Simulation summary

Q: What does r2SCAN+U shifted to the HSE06 gap give for NiCr2Ti3(PO4)6 [P1, No. 1]?
A: The n∞ is 1.85, the high-frequency dielectric constant is 3.41, the RI at 589 nm is 1.82, the long-wavelength birefringence is 0.071, the birefringence (λ = 589 nm) is 0.273 and the direct absorption onset at α = 1 μm⁻¹ is 1.93 eV.

Q: What does r2SCAN shifted to the HSE06 gap give for Na3CrH6 [R-3, No. 148]?
A: The n∞ is 1.71, the high-frequency dielectric constant is 2.94, the RI at 589 nm is 1.75, the long-wavelength birefringence is 0.005, the birefringence (λ = 589 nm) is 0.006 and the Abbe value is 28.

Task: estimate the r2SCAN shifted to the HSE06 gap result for LaMnN2 [P1, No. 1].
Answer: n∞ 3.63, high-frequency dielectric constant 13.2, RI at 589 nm 3.58, long-wavelength birefringence 0.510, birefringence (λ = 589 nm) 0.248 and direct absorption onset at α = 1 μm⁻¹ 1.18 eV

Task: estimate the r2SCAN+rVV10 shifted to the HSE06 gap result for HoYSe2Br2 [Pmm2, No. 25].
Answer: n∞ 2.21, high-frequency dielectric constant 4.91, RI at 589 nm 2.33, long-wavelength birefringence 0.181, birefringence (λ = 589 nm) 0.247 and Abbe value 14

Task: estimate the r2SCAN+rVV10 shifted to the HSE06 gap result for SrPb2I6 [C2/m].
Answer: n∞ 2.25, high-frequency dielectric constant 5.07, RI at 589 nm 2.39, long-wavelength birefringence 0.047, birefringence (λ = 589 nm) 0.061 and Abbe value 12

Q: What does r2SCAN+rVV10 shifted to the HSE06 gap give for RbLi2CuSe2 [I4/mmm, No. 139]?
A: The n∞ is 2.03, the high-frequency dielectric constant is 4.14, the RI at 589 nm is 2.12, the long-wavelength birefringence is 0.207, the birefringence (λ = 589 nm) is 0.246 and the Abbe value is 17.

Task: estimate the r2SCAN shifted to the HSE06 gap result for FeGa2Se3S [P1, No. 1].
Answer: n∞ 2.37, high-frequency dielectric constant 5.60, RI at 589 nm 2.48, long-wavelength birefringence 0.036, birefringence (λ = 589 nm) 0.041 and Abbe value 14

Q: What does r2SCAN shifted to the HSE06 gap give for ZrPtGe [F-43m]?
A: The n∞ is 3.86, the high-frequency dielectric constant is 14.9, the RI at 589 nm is 4.68, the direct absorption onset at α = 1 μm⁻¹ is 2.46 eV, the computed absorption threshold measured from the band-gap energy is 0.89 eV and the direct absorption onset at α = 10 μm⁻¹ is 2.55 eV.